Compound	Space group	System	Method	Result
Hf<sub>5</sub>Si<sub>3</sub>	I4/mcm	-	GGA-PBEsol	total magnetic moment per atom 0.0 μB per atom
CuCs<sub>3</sub>SiTe<sub>4</sub>	P2<sub>1</sub>2<sub>1</sub>2<sub>1</sub>	-	HSE06	volume per atom 41 Å^3/atom
Li2AgPS4	Pmn21	-	HSE06+D3	formation enthalpy -0.8 eV per atom
Si<sub>11</sub>As<sub>6</sub>H<sub>6</sub>F<sub>4</sub>	P3	-	r²SCAN	theoretical E<sub>gap</sub> 2.4 eV
AlMoO3	P21/m	-	r²SCAN+U	MFP above which phonons contribute half of κ<sub>L</sub> at room temperature from the Boltzmann transport equation with r²SCAN+U 114.9 nm; relative weight of four-phonon processes in the scattering of heat-conducting phonons at room temperature (r2SCAN+U Boltzmann transport) 3.8 %; enhancement of lattice thermal conductivity by isotopic purification at room temperature (r2SCAN+U) 5.2 %
NiZnAs	F-43m	-	r²SCAN	modulus of rigidity 31 GPa; Young's modulus (Y) 87 GPa
CdZnSbAs	P212121	temperature: 600, bands: hse06, carriers: holes, doping: 19	strained cells' stresses (r²SCAN)	longitudinal elastic constant c<sub>l</sub> (input to AMSET) 97 GPa
Os<sub>6</sub>CrTiB<sub>16</sub>	P-6m2	-	r²SCAN	total magnetic moment per atom 0.0 μB per atom